Calculated properties

When Nb4MoO13 [No. 1] is calculated with r2SCAN, the shear elastic modulus is 68 GPa and the Young's modulus E is 179 GPa.